According to r2SCAN0, Cd2Re2O7 (Fd-3m) has a cell parameter a of 10.157 Å. As measured, it has a = 10.223 Å (α-pyrochlore).

At the PBE+U level, palladium cobaltate delafossite shows a formation energy per atom of -1.02 eV per atom.